DFT results

1. cubic BaF2 in Fm-3m, (111) surface, 7.2 Å film: WC E_vac − E_VBM 6.92 eV